Calculated properties

MACE-MPA-0 (machine-learned potential) run on SnThRb₂S₄ (P2/m, no. 10), neutral sulfur monovacancy (V_S) (next to 2 Sn and 1 Th), 32-atom cell, from the pure elements finished: defect formation energy = 3.20 eV